formula & symmetry & case & theory & remark & result \\
\hline
MgCp2 adsorbed on bare Cu2O(111) & - & non-dissociative adsorption, θ = 0.81 nm⁻² & r²SCAN+rVV10 & not checked against measurements; partly dissociated, with a bond stretched by over 18%; a bond of the surface opens & electronic adsorption energy ΔE_ads, exothermic negative -2.67 eV \\
bilayer of α-In2Se3-type Al2Te3 (fourfold side down) in AbBcA AbBcA stacking & - & sites labeled bottom to top, uppercase for anions and lowercase for cations & rev-vdW-DF2 & not checked against measurements; rough, as the gap is nearly or fully closed & Δφ (electrostatic potential in vacuum, above minus below) -2069.4 mV \\
α-cristobalite SiO2(101) with 2.4 OSiMe3 and 2.4 OH per nm² & - & C atom (in a molecule with no bond to the surface; bonded to 2 H and 2 C; one of 2 alike) of intact adsorbed butanal, coverage 0.61 per nm² & PBEsol ΔSCF on r²SCAN+rVV10 geometries & its lab check passed, but had no case like this; one of several forms of this termination; at best metastable, as a reacted form is lower & C 1s core-level binding energy (CLBE, from the surface's pre-adsorption vacuum level, aligned to one measured peak) 290.12 eV \\
clean (-111) face of HfO2 in the monoclinic phase & - & Cl atom (bonded to Cl) of intact adsorbed Cl2, coverage 0.76 × 10¹⁴ cm⁻² & r²SCAN on r²SCAN+rVV10 geometries & at best metastable, as a reacted form is lower & initial-state Bader charge of Cl (no core hole) -0.07 e \\
gaseous CHCCHCCO & - & 10 Pa in 100 Pa of N2 & unimolecular rate theory on CCSD(T)//PBE0-D3(BJ) & the same calculation in ωB97M-V missed its lab check on main-group rates; faster routes may be missing & decadic logarithm of the maximum total rate coefficient for single-step unimolecular decomposition in s⁻¹ at 100 °C -32.8; decadic logarithm of the maximum total rate coefficient for single-step unimolecular decomposition in s⁻¹ at 200 °C -22.3; decadic logarithm of the maximum total rate coefficient for single-step unimolecular decomposition in s⁻¹ at 300 °C -15.4; decadic logarithm of the maximum total rate coefficient for single-step unimolecular decomposition in s⁻¹ at 400 °C -10.5; conservative (lower-bound) decomposition temperature, total one-step unimolecular rate of 0.01 s⁻¹ 705 °C \\
H2* dissociation to 2 H* on acac/Rh(211) at 2.2 acac/nm² & - & 1.78 nm² cell, acac: acetylacetonate & harmonic transition-state theory on RPBE//rev-vdW-DF2 & - & 300 °C reverse rate constant per site at unit coverages, log10(k/s⁻¹) 9.5; log10 of the reactive uptake coefficient at 300 °C, excluding site blocking by the layer -1.1 \\
BN & F-43m & interstitial Ti, neutral & HSE06 & from a small supercell, whose images affect the defect strongly & on-site spring constant k_min of titanium in the most compliant direction 46.3 eV/Å²; intermediate principal value of the onsite force-constant tensor Φii of the titanium atom 46.3 eV/Å²; maximum principal value of the onsite force-constant tensor Φii of the titanium atom 91.1 eV/Å² \\
β-Si3N4 & P63/m & interstitial H next to interstitial H, net spin 0 μB at charge +2 and 1 μB at charge +1 & HISS & one charge is never the lowest (negative U); the pair isn't bound at some charges; one vibration describes it poorly; such values missed their lab check & SHR in charge state +2, from the geometry of charge state +1 34; effective mode energy in charge state +2, one-dimensional +2/+1 configuration coordinate 142 meV; effective mode energy in charge state +1, one-dimensional +2/+1 configuration coordinate 82 meV \\